Simulation summary

At the r2SCAN+rVV10 level, Si substituting for In (site 1 of 4) in In4AlSb5 (space group Cm) (1 in 12) (remark: doubtful: it includes the strain energy of another functional's geometry) shows a substitutional energy of 1.43 eV.
According to LDA, a substitutional sulfur impurity at the carbon site (site 3 of 5) in Si$_{6}$C$_{5}$Ge (space group Cm) (1 in 15) (remark: doubtful: it includes the strain energy of another functional's geometry) has a substitutional energy of 0.96 eV.
At the PBE level, Ta substituting for Ti in cubic SrTiO3 (space group Pm-3m) (1 in 8) (remark: doubtful) shows a substitutional energy of 0.50 eV.
According to PET-OMat-S (machine-learned potential), a substitutional antimony impurity at the arsenic site in ordered InP$_{0.5}$As$_{0.5}$ (space group Pmn2$_{1}$) (1 in 8) has a substitutional energy of 0.44 eV.
At the SevenNet-0 (machine-learned potential) level, a substitutional hydrogen impurity at the oxygen site (site 3 of 6) in Mg$_{2}$CdZn$_{3}$O$_{6}$ (space group P3m1) (1 in 18) shows a substitutional energy of 4.49 eV.
According to TPSS, a substitutional arsenic impurity at the selenium site in ordered W$_{0.5}$Mo$_{0.5}$Se$_{0.5}$S$_{0.5}$Te (space group P3m1) (1 in 4) (remark: doubtful: it includes the strain energy of another functional's geometry) has a substitutional energy of 1.37 eV.
According to PBEsol+D3(BJ), a substitutional lead impurity at the indium site in ordered In$_{0.5}$Ga$_{0.5}$P$_{0.5}$As$_{0.5}$ (space group P3m1) (1 in 9) (remark: doubtful: it includes the strain energy of another functional's geometry) has a substitutional energy of 1.43 eV.
At the PBEsol level, a substitutional oxygen impurity at the nitrogen site (site 1 of 2) in beta-Si$_{3}$N$_{4}$ (1 in 16) (remark: doubtful: it includes the strain energy of another functional's geometry) shows a substitutional energy of 1.18 eV.
According to PBE, a substitutional indium impurity at the cadmium site in a sheet of CdBr$_{2}$ (1 in 12) has a substitutional energy of 0.85 eV.
At the r2SCAN+D3(BJ) level, a substitutional indium impurity at the titanium site in ordered Hf$_{0.5}$Ti$_{0.5}$S$_{2}$ (space group P3m1) (1 in 4) shows a substitutional energy of 3.74 eV.
At the r2SCAN+SOC level, a substitutional indium impurity at the tin site in ordered Sn$_{0.25}$Si$_{0.75}$ (space group R$\bar{3}$m) (1 in 8) (remark: doubtful: it includes the strain energy of another functional's geometry) shows a substitutional energy of 0.27 eV.
At the r²SCAN level, Cd substituting for Zn in L12 NbZn3 (space group Pm-3m) (1 in 24) (remark: doubtful: it includes the strain energy of another functional's geometry) shows a substitutional energy of 0.72 eV.
At the PBE level, a substitutional copper impurity at the aluminum site in TaAl$_{3}$ (space group Pm$\bar{3}$m) (1 in 24) shows a substitutional energy of -0.45 eV.
At the PET-OMat-S (machine-learned potential) level, a substitutional carbon impurity at the nitrogen site (site 2 of 2) in TaNbN (space group P31m) (1 in 9) shows a substitutional energy of 1.18 eV.
According to PBE+D3(BJ), a substitutional gallium impurity at the tin site (site 4 of 4) in ordered SnS$_{1.5}$Se$_{0.5}$ (space group P3m1) (1 in 12) has a substitutional energy of 0.89 eV.
According to PBEsol, a substitutional sulfur impurity at the selenium site (site 1 of 3) in PbPSe$_{3}$ (space group P2$_{1}$/c) (1 in 24) has a substitutional energy of -0.19 eV.
At the PBE level, Sb substituting for Si (site 1 of 3) in Ge5Si3 (space group R3m) (1 in 12) (remark: doubtful: it includes the strain energy of another functional's geometry) shows a substitutional energy of 0.80 eV.
At the PET-OMat-S (machine-learned potential) level, Mg substituting for In (next to 1 As and 3 Sb) in In2AlAsSb2 (space group P3m1) (under +2% of biaxial strain in the (0001) plane (on the ordered crystal's own axes), 1 in 8) shows a substitutional energy of 0.05 eV.
According to LDA, a substitutional manganese impurity at the nickel site in TiCoNiSi$_{6}$ (space group Cm) (1 in 4) has a substitutional energy of 1.17 eV.
According to MACE-MPA-0 (machine-learned potential), a substitutional sodium impurity at the potassium site (14-fold site) in K$_{3}$Au$_{3}$Sb$_{2}$ (space group R$\bar{3}$m) (1 in 12) has a substitutional energy of 0.34 eV.
At the PBEsol+D3(BJ) level, As substituting for Se (3-fold site) in BiSbSeTe2 (space group Cm) (1 in 6) (remark: doubtful: it includes the strain energy of another functional's geometry) shows a substitutional energy of 0.86 eV.
At the PBE level, Ga substituting for Mg in MgZnSiGeO6 (space group R3) (1 in 4) shows a substitutional energy of 4.50 eV.
According to PET-OMAD-S (machine-learned potential), Hf substituting for Zr in rutile-type ZrO2 (space group P42/mnm) (1 in 8) has a substitutional energy of -0.31 eV.
According to LDA, In substituting for Ge (site 2 of 2) in a sheet of GeAsSe (1 in 8) (remark: doubtful: it includes the strain energy of another functional's geometry) has a substitutional energy of 0.61 eV.